Computed values

Al2SiO5 on GaN(0001), Al atom (bonded to 4 O at 1.79 to 1.99 Å and 1 N at 1.99 Å; 1.0 Å into the amorphous Al2SiO5 from the interface at the N face (000-1) of GaN) in a stack; DFT-HSE06 (remark: one small model of the interface); IAO partial charge on Al in the ground state: 1.25 e
gas-phase dissociative electron attachment e⁻ + SiH3CH2SiH2Me → SiH2Me⁻ + CH2SiH3, parent molecule: 1,3-disilabutane; ωB97M-V//ωB97X-D3(BJ) (remark: not checked against measurements); thermochemical threshold at 0 K: 2.68 eV
W2C in P-31m, dissolved Si, rich limits set by the pure elements or spontaneous vacancies, ignoring other compounds; PBEsol on r2SCAN geometries (remark: not checked against measurements); W-rich equilibrium activation enthalpy of interstitial diffusion, with its most stable site as the zero of energy: 3.43 eV; C-rich equilibrium activation enthalpy of interstitial diffusion, with its most stable site as the zero of energy: 3.54 eV
aqueous [Ni(C4H4O4)(H2O)5], octahedral, triplet, ligand bound by 1 carboxyl O; ligand, in any protonation state: succinate; ωB97M-V/SMD//B3LYP-D4 with no outer waters; Wiberg bond index (WBI) for Ni–O(carboxyl): 0.19; smallest Wiberg bond order among the Ni–OH2 bonds: 0.15; maximum Ni–OH₂ Wiberg bond index: 0.17
bare W(110), reaction CoCp(CO)2 → Co(C5H5)(CO)* + CO* (dissociative adsorption), 1.13 nm² cell; r2SCAN+rVV10; change in the pre-reaction adsorption energy on including ZPE: -0.06 eV; ΔZPE of reaction (separated reactants → product): -0.05 eV
gas-phase dissociation AlMe(NEtMe) → AlMe + NEtMe; r2SCAN-D4//ωB97X-D3(BJ) (remark: not checked against measurements); ΔE_diss(0 K): 2.46 eV
bare Cu(111), reaction [C4H9S]* + Hf(NMe2)4 → NMe2* + [C4H9S]Hf(NMe2)3* (Hf(NMe2)4 = tetrakis(dimethylamido)hafnium) at a full inhibitor layer of diethyl sulfide (bound by Et2S → C4H9S* + ½ H2; 2.7 per nm²), 1.48 nm² cell, gas at 10 Pa; transition-state theory on optB88-vdW//r2SCAN+rVV10 (remark: not checked against measurements; the product can fall back, so it assumes a further step that takes 1 s; with estimated vibrations); base-10 logarithm of the per-site net rate in s⁻¹ at 150 °C, assuming no competing reactions: -26.9; base-10 logarithm of the per-site net rate in s⁻¹ at 250 °C, assuming no competing reactions: -25.3; base-10 logarithm of the per-site net rate in s⁻¹ at 350 °C, assuming no competing reactions: -24.2
Si-N bond scission by aqueous H3PO4 in Si(NH2)3-NHSiH3 (a model cluster for Si3N4), 3 further explicit waters, etchant at 1 mol/L, associative path; ωB97M-V/SMD//B3LYP-D4 (remark: this method missed its lab check); ΔG(separated reactants → adduct IM3) at 25 °C: -27.1 kJ/mol; Gibbs free energy of the fourth transition state (2 H transfers) relative to the separated reactants at 25 °C: -13.7 kJ/mol; G(INT4, adduct) − G(separated reactants) at 25 °C: -46.8 kJ/mol; ΔG(TS5, Si-N breaking) at 25 °C relative to separated reactants: -25.9 kJ/mol; ΔG of the product complex vs. separated reactants (25 °C): -94.6 kJ/mol